DFT results

Compound	Symmetry	Case	Functional	Remark	Result
orthorhombic TiPtSiGe	#31	-	SCAN	-	density of states N(E) averaged over approximately E<sub>F</sub> ± 0.2 eV 0.348 states/eV per atom
tetragonal CuSn<sub>2</sub>ZnO<sub>4</sub>	#99	at a pressure of 1.5 GPa	r²SCAN+D3(BJ)	-	density of states N(E) averaged over approximately E<sub>F</sub> ± 0.2 eV 0.202 states/eV per atom
orthorhombic Pd<sub>2</sub>AuAg	#25	-	DFT (PBEsol)	-	density of states N(E) averaged over approximately E<sub>F</sub> ± 0.2 eV 0.546 states/eV per atom; Fermi-surface average of v<sub>F</sub> 5.186 10⁵ m/s
cubic BaSrNb<sub>2</sub>O<sub>6</sub>	#225	+1.5% biaxial (001) strain at constant perpendicular cell length	DFT (r2SCAN)	-	density of states N(E) averaged over approximately E<sub>F</sub> ± 0.2 eV 0.265 states/eV per atom; strain-induced change in total energy 8.139 meV atom⁻¹; average in-plane stress (σ<sub>xx</sub> + σ<sub>yy</sub>)/2 (tensile > 0) 6.217 GPa
orthorhombic Ta<sub>3</sub>NbC<sub>4</sub>	#25	-	DFT (PBE)	-	density of states N(E) averaged over approximately E<sub>F</sub> ± 0.2 eV 0.845 states/eV per atom
hexagonal Zr<sub>6</sub>NiTe<sub>2</sub>	#189	+3.6% isotropic strain within the (0001) plane	DFT (PBEsol)	-	density of states N(E) averaged over approximately E<sub>F</sub> ± 0.2 eV 0.728 states/eV per atom; strain-induced change in total energy 33.95 meV atom⁻¹; average in-plane stress (σ<sub>xx</sub> + σ<sub>yy</sub>)/2 (tensile > 0) 6.852 GPa
tetragonal TlGaBi<sub>2</sub>	#123	at a pressure of 1.5 GPa	DFT (PBE)	doubtful	density of states N(E) averaged over approximately E<sub>F</sub> ± 0.2 eV 0.453 states/eV per atom
cubic In<sub>3</sub>Sb	#225	-	DFT (PBE)	-	density of states N(E) averaged over approximately E<sub>F</sub> ± 0.2 eV 0.491 states/eV per atom; Fermi-surface average of v<sub>F</sub> 10.58 10⁵ m/s
hexagonal Pt<sub>6</sub>GeSi<sub>2</sub>	#189	-	DFT (PBE)	-	density of states N(E) averaged over approximately E<sub>F</sub> ± 0.2 eV 0.221 states/eV per atom
MnCoPt3Ni3	P-4m2	-	revPBE	-	density of states N(E) averaged over approximately E<sub>F</sub> ± 0.2 eV 1.019 states/eV per atom; spin polarisation in the vicinity of the Fermi level -62.59 %; largest local magnetic moment (spin contribution) 3.871 Bohr magnetons
tetragonal Ca<sub>2</sub>FeNbO<sub>6</sub>	#123	-	DFT (r2SCAN)	-	density of states N(E) averaged over approximately E<sub>F</sub> ± 0.2 eV 0.185 states/eV per atom; spin polarisation in the vicinity of the Fermi level -18.07 %; largest local magnetic moment (spin contribution) 3.788 Bohr magnetons
Pt2Te3	R-3m	-	DFT (r2SCAN)	-	density of states N(E) averaged over approximately E<sub>F</sub> ± 0.2 eV 0.261 states/eV per atom
trigonal Pr<sub>2</sub>O<sub>3</sub>	#164	ε_[0001] = -0.5%, uniaxial	DFT (PBEsol)	-	density of states N(E) averaged over approximately E<sub>F</sub> ± 0.2 eV 2.248 states/eV per atom; spin polarisation in the vicinity of the Fermi level 100 %; largest local magnetic moment (spin contribution) 1.857 Bohr magnetons; strain-induced change in total energy 0.136 meV atom⁻¹; applied uniaxial stress (σ > 0 for tension) -0.517 GPa
tetragonal La<sub>2</sub>NiS<sub>4</sub>	#139	ε_[001] = -3%, uniaxial	DFT (PBE)	-	density of states N(E) averaged over approximately E<sub>F</sub> ± 0.2 eV 0.684 states/eV per atom; spin polarisation in the vicinity of the Fermi level -54.18 %; largest local magnetic moment (spin contribution) 0.724 Bohr magnetons; strain-induced change in total energy 5.495 meV atom⁻¹; applied uniaxial stress (σ > 0 for tension) -2.626 GPa
corundum-type Ti<sub>2</sub>O<sub>3</sub>	-	+2% isotropic strain within the (10-10) plane	GFN1-xTB (tight binding)	-	density of states N(E) averaged over approximately E<sub>F</sub> ± 0.2 eV 1.900 states/eV per atom; strain-induced change in total energy 5.882 meV atom⁻¹; average in-plane stress (σ<sub>xx</sub> + σ<sub>yy</sub>)/2 (tensile > 0) 4.112 GPa
Mn2Fe3Co3	Pmm2	-	DFT (r2SCAN)	-	density of states N(E) averaged over approximately E<sub>F</sub> ± 0.2 eV 1.083 states/eV per atom; spin polarisation in the vicinity of the Fermi level -46.18 %; largest local magnetic moment (spin contribution) 2.890 Bohr magnetons
rhombohedral Li<sub>2</sub>Cl<sub>3</sub>	#167	-	WC	-	density of states N(E) averaged over approximately E<sub>F</sub> ± 0.2 eV 1.011 states/eV per atom
tetragonal Ge<sub>2</sub>Si	#139	-	rev-vdW-DF2	doubtful	density of states N(E) averaged over approximately E<sub>F</sub> ± 0.2 eV 0.442 states/eV per atom
B2 RuAl	#221	ε_[110] = +2.4%, uniaxial	DFT (PBE)	-	density of states N(E) averaged over approximately E<sub>F</sub> ± 0.2 eV 0.813 states/eV per atom; Fermi-surface average of v<sub>F</sub> 5.396 10⁵ m/s; strain-induced change in total energy 6.728 meV atom⁻¹; applied uniaxial stress (σ > 0 for tension) 6.507 GPa
trigonal SiC	#156	-	DFT (PBE)	-	density of states N(E) averaged over approximately E<sub>F</sub> ± 0.2 eV 0.177 states/eV per atom
trigonal MnZnSe<sub>2</sub>	#164	-	DFT (PBEsol)	-	density of states N(E) averaged over approximately E<sub>F</sub> ± 0.2 eV 0.332 states/eV per atom; Fermi-surface average of v<sub>F</sub> 3.303 10⁵ m/s; spin polarisation in the vicinity of the Fermi level 7.60 %; largest local magnetic moment (spin contribution) 4.055 Bohr magnetons
trigonal IrNi<sub>2</sub>Si<sub>6</sub>	#164	-	DFT (PBE)	-	density of states N(E) averaged over approximately E<sub>F</sub> ± 0.2 eV 0.277 states/eV per atom
cubic Mo<sub>2</sub>Ru	#225	at a pressure of 3 GPa	DFT (LDA)	-	density of states N(E) averaged over approximately E<sub>F</sub> ± 0.2 eV 1.062 states/eV per atom; Fermi-surface average of v<sub>F</sub> 4.513 10⁵ m/s
monoclinic NbReSe<sub>2</sub>Te<sub>2</sub>	#10	-	r²SCAN+rVV10	-	density of states N(E) averaged over approximately E<sub>F</sub> ± 0.2 eV 0.384 states/eV per atom